An O atom (bonded to 1 Si at 1.66 Å and 2 Al at 1.90 to 1.92 Å; 2.4 Å from the defect's centre; 0.2 Å into the amorphous SiO2 from the interface) at an O vacancy (charge 0; 1.2 Å into the amorphous Al2O3 from the interface) in a stack of all-amorphous Al2O3-on-SiO2 stack was studied in r2SCAN ΔSCF on HSE06 geometries (remark: atoms' shifts narrowly missed their lab check; one small model of the interface), where its ΔE_B(O 1s) relative to the same atom in the defect-free system equals -0.02 eV.
The reaction N(surface) + 3/2 F2(g) → 3 F(surface) + 1/2 N2(g) on initially clean (10-10) surface of AlN after 6.5 N per nm² have each been replaced by 3 F (0.93 nm² supercell) was studied in HSE06//r2SCAN+rVV10 (remark: not checked against measurements; a rebuilt layer, which a real surface needn't reach), where its mean energy change of the reaction on going from zero to this coverage equals -12.36 eV.
the process e⁻ + SiH3SiH → SiH + SiH3⁻ (dissociative attachment, gas phase) was studied in ωB97M-V//ωB97X-D3(BJ) (remark: not checked against measurements), where its minimum energy thermochemically required for the reaction at 0 K equals 1.23 eV.
Within ωB97M-V//ωB97X-D3(BJ), the Cl⁻ + IrCl2(NH2)⁺ ion-pair channel of gas-phase IrCl3(NH2) under electron impact (remark: not checked against measurements) is found to have a minimum energy thermochemically required for the reaction at 0 K of 7.42 eV.
Within LDA on r2SCAN+rVV10 geometries, Zr in place of Al at the 180° domain wall on (10-10) in wurtzite AlN (the zigzag inversion boundary IDB*, charge +1, one defect per 93 Å² of wall, wall moving held flat) (remark: not checked against measurements) is found to have a domain-wall motion barrier without the defect, for the same wall area of 2.976 eV.
Nb on Zr's site in free-standing monolayer 1T-ZrSe2 was studied in r2SCAN+rVV10 (remark: such values missed their lab check), where its trap level E_t − E_v (+/0) equals 0.37 eV, its trap depth E_c − E_t (+/0) equals 0.47 eV, its (+1/0) charge transition level relative to the vacuum level equals -5.62 eV, its trap level E_t − E_v (0/−) equals 0.76 eV, its trap depth E_c − E_t (0/−) equals 0.08 eV and its (0/-1) charge transition level relative to the vacuum level equals -5.23 eV.
Within r2SCAN+rVV10, WF6 adsorbed on a full inhibitor layer of acetic acid (bound by AcOH + OH* → C2H3O2* + H2O; 5.4 per nm²), less one molecule per cell, on amorphous Al2O3 with 7.2 OH/nm² (surface cell area 1.11 nm²) (remark: one patch of a glass that a learned potential made; the reference layer relaxed to a lower form; the slab has a lower form) is found to have a minimum interatomic distance between F of the adsorbed molecule and Al of the substrate surface of 3.01 Å, a W height of the precursor above the pristine layer's top heavy atom of -1.5 Å and a q_Bader of the adsorbed molecule of -0.05 e.
The point defect I_{Si} in diamond cubic silicon was studied in DD-RSH-CAM, where its trap level E_t − E_v (2+/+) equals 0.34 eV, its trap depth E_c − E_t (2+/+) equals 0.75 eV, its trap level E_t − E_v (+/0) equals 0.96 eV and its trap depth E_c − E_t (+/0) equals 0.12 eV.
Pca2₁ Hf0.5Zr0.5O2 with 18.8% Sn on the cation sites (no applied stress, one quasirandom Hf13Zr13Sn6O64 supercell, single-domain homogeneous reversal, Pbcm-mediated, O crossing from one side of the cation planes to the other) was studied in DFT (PBEsol) (remark: not checked against measurements), where its switching barrier E_b equals 149.3 meV per formula unit, its reaction energy of polarization switching, E_final − E_initial, without dopant rearrangement equals 2.0 meV per formula unit and its P_sp (half the switching charge along c) equals 73.5 μC/cm².
Within r2SCAN+rVV10//rev-vdW-DF2, the reaction CH3CH2CH* → CH3CH2C* + H* on Si-terminated IrSi(011) (axes b < a < c) (remark: not checked against measurements) is found to have a ΔE_rxn (species adsorbed separately) of 0.61 eV.
Within transition-state theory on optB88-vdW//r2SCAN+rVV10, the reaction [C6H6N]* + MoCl5 → Cl* + [C6H6N]MoCl4 at a full inhibitor layer of aniline (bound by aniline + OH* → C6H6N* + H2O; 4.2 per nm²), less one molecule per cell, on amorphous HfO2 with 6.7 OH/nm² (1.19 nm² supercell, gas pressure 10 Pa) (remark: not checked against measurements; one patch of a glass that a learned potential made; with estimated vibrations) is found to have a lg(k/s⁻¹) for the reaction starting from the adsorbed state, 400 °C of 7.7.
Within HSE06 on r2SCAN geometries, a Ga atom (bonded to 4 O; 2.70 Å from the defect) at interstitial H (charge -1; as a hydroxyl; nearest metals Zn at 2.5 Å, Zn at 2.5 Å, In at 2.6 Å, Ga at 2.7 Å and Ga at 2.9 Å) in underdense amorphous InGaZnO4 of density 5.53 g/cm³ (remark: such values missed their lab check; a learned potential made the glass; metals trap two of the electrons, and in HSE06 such forms are almost never as stable as charge +1) is found to have a ⁷¹Ga quadrupole coupling constant (C_Q) of -10.4 MHz.